First-principles data

| formula | system | method | remark | result |
|---|---|---|---|---|
| α-cristobalite SiO<sub>2</sub>(101) slab with single (Q3) silanols at a coverage of 4.9 nm⁻² | Nb atom (in C16H41N4Nb; bonded to 4 N, and to O of the surface) of reacted Nb(NtBu)(NEt2)3 (turned into C16H41N4Nb (with H2 from the slab, on O)), coverage 0.61 per nm² | r²SCAN ΔSCF on r²SCAN+rVV10 geometries | not checked against measurements; other products may be lower; less sure for a transition metal in a compound | core-level Nb 3d5/2 binding-energy shift (relative to Nb bonded to 4 N in gaseous Nb(NtBu)(NEt2)3) 1.70 eV; initial-state part of the Nb 3d5/2 shift (relative to Nb bonded to 4 N in gaseous Nb(NtBu)(NEt2)3) 2.21 eV; final-state (screening) part of the Nb 3d5/2 shift (relative to Nb bonded to 4 N in gaseous Nb(NtBu)(NEt2)3) -0.51 eV |
| clean RuAl(110) | Nb atom (bonded to 5 Cl, and to Al of the surface) of intact adsorbed NbCl5, coverage 1.00 per nm² | r²SCAN ΔSCF on r²SCAN+rVV10 geometries | not checked against measurements; at best metastable, as a reacted form is lower; less sure for a transition metal in a compound | niobium 3d5/2 core-electron binding energy shift (ΔCEBE) from Nb bonded to 5 Cl in gaseous NbCl<sub>5</sub>, after addition of the work function of the surface without adsorbate -5.22 eV; niobium 3d5/2 chemical shift (initial-state part, relative to niobium bonded to 5 Cl in NbCl<sub>5</sub> vapour, after adding the work function of the surface without adsorbates) -1.80 eV; relaxation contribution to the Nb 3d5/2 chemical shift relative to Nb bonded to 5 Cl in the free NbCl<sub>5</sub> molecule, after addition of the adsorbate-free substrate's work function -3.42 eV |
| pristine α-Al<sub>2</sub>O<sub>3</sub>(0001) | Nb atom (in Cl4Nb; bonded to 4 Cl, and to 3 O of the surface) of reacted NbCl5 (split into Cl4Nb (on Al and O) and Cl (on Al)), coverage 0.73 per nm² | r²SCAN ΔSCF on r²SCAN+rVV10 geometries | not checked against measurements; other products may be lower; less sure, as electrons probably drifted into a level that the hole pulls down; less sure for a transition metal in a compound | Nb 3d5/2 binding energy shift relative to Nb bonded to 5 Cl in gas-phase NbCl<sub>5</sub> -1.95 eV; final-state term of ΔBE(Nb 3d5/2) vs. gas-phase NbCl<sub>5</sub> (reference Nb bonded to 5 Cl) -1.42 eV |
| bare Ru(0001) slab | Nb atom (bonded to 5 Cl, and to 3 Ru of the surface) of intact adsorbed NbCl5, coverage 0.99 per nm² | r²SCAN ΔSCF on r²SCAN+rVV10 geometries | not checked against measurements; less sure for a transition metal in a compound | niobium 3d5/2 core-electron binding energy shift (ΔCEBE) from Nb bonded to 5 Cl in gaseous NbCl<sub>5</sub>, after addition of the work function of the surface without adsorbate -5.34 eV; niobium 3d5/2 chemical shift (initial-state part, relative to niobium bonded to 5 Cl in NbCl<sub>5</sub> vapour, after adding the work function of the surface without adsorbates) -1.89 eV; relaxation contribution to the Nb 3d5/2 chemical shift relative to Nb bonded to 5 Cl in the free NbCl<sub>5</sub> molecule, after addition of the adsorbate-free substrate's work function -3.45 eV |
| gaseous pentakis(dimethylamido)niobium (Nb(NMe2)5) | Nb atom (bonded to 5 N), isolated molecule | PBEsol ΔSCF on r²SCAN+rVV10 geometries | its lab check passed, but lacked some of these elements; less sure for a transition metal in a compound | Nb 3d5/2 binding energy shift relative to Nb bonded to 5 Cl in gas-phase NbCl<sub>5</sub> -4.41 eV |